Calculated properties

V3AlBi (P21/m); r2SCAN+rVV10; largest atomic moment: 1.95 μB; magnetisation: 0.00 T; size of the spin polarisation at Fermi level: 0.00 %